According to PBE+D3(BJ), the point defect V_Te⁰ (next to 2 Pt and 1 Sn) in monoclinic SnPtTe₄ (P2/m) (supercell of 24 atoms) has an electronic density of states near the Fermi level (within about 0.4 eV) of 0.420 states/eV per atom.